Compound, Space group, Functional, Result
CuAgAl2Te4, "C2, No. 5", sX-LDA, calculated bandgap 1.9 eV
Ba3SiN3, "R-3, No. 148", DFT (r2SCAN), mean atomic volume 22 Å³ per atom